DFT results

- a-InGaZnO$_{4}$ at a low density of 4.75 g/cm³, O atom (bonded to 1 In, 1 Ga and 1 Zn; 2.72 Å from the defect) at an O vacancy holding one H (charge +1; as H on metal; the missing O was bonded to 2 In and 1 Ga; nearest metals Ga at 1.8 Å, In at 2.3 Å, In at 2.4 Å, Ga at 3.3 Å and Zn at 3.4 Å): DFT (r2SCAN) (remark: not checked against measurements; a learned potential made the glass; without the cell's charged background, about 0.2 eV higher per unit of positive charge; with the core hole its sign may differ) initial-state O 1s binding-energy shift (relative to its element's mean in the defect-free film) -0.15 eV, initial-state O 1s binding-energy shift (relative to the same atom without the defect) 0.09 eV